Simulation summary

With DFT-r2SCAN, we obtain for C₂CaO₆Sn [R3̄] a theoretical smallest direct gap of 3.991 eV.

With DFT-PBEsol, we obtain for B₂K₄LiNaP₄ [Cm] (2 GPa) a volume of 23.3 Å³ per atom.

Calculations on gadolinium vanadium oxide (GdVO₄) [I4₁/amd] (-2.4% [001] uniaxial strain, lateral dimensions fixed) with DFT-r2SCAN yield a net moment of 1.17 μB per atom.

With DFT-r2SCAN, we obtain for CaGeO₈S₂ [R3̄m] an energy of formation of -1.76 eV per atom.

Calculations on calcium mercury arsenide (CaHgAs) [C2/m] with DFT-PBEsol yield a bulk modulus of 52 GPa.

With DFT-r2SCAN, we obtain for La₂Pd₂Cd intermetallic [P4/mbm] an energy of formation of -0.81 eV per atom.

With r2SCAN+SOC, we obtain for Cs2NaVI6 [P-3m1] (+4.5% shear strain between [1-100] and [0001]) a largest spin moment on one atom of 2.069 μB and a largest orbital moment on one atom, in size of 0.038 μB.

In experiments on unstrained Nb (Im-3m), the band gap is 0 eV (a metal, no gap). Calculations on Nb [Im-3m] (-3% uniaxial strain along [001], other dimensions held) with DFT-HSE06 yield a theoretical band gap of 0.00 eV.

Calculations on Mn₂CuIn₃ intermetallic [P4/mmm] with SOGGA yield an energy of formation of 0.17 eV per atom.

With LAK, we obtain for rubidium silver fluoride (Rb₂AgF₅) [P4/mmm] a density of states within about 0.2 eV of the Fermi level of 0.633 states/eV per atom.

Calculations on CaAu₄In₂ intermetallic [I4/mmm] (-1% (100) biaxial strain) with PET-OMat-S (machine-learned potential) yield an energy relative to the unstrained cell of 1.034 meV/atom and a mean in-plane stress, positive in tension of -0.878 GPa.

With BLYP+D3, we obtain for C₁₂H₈O₄S₄ [C222₁] (-1.2% (001) biaxial strain) a mean electron mass of 1.72 electron masses.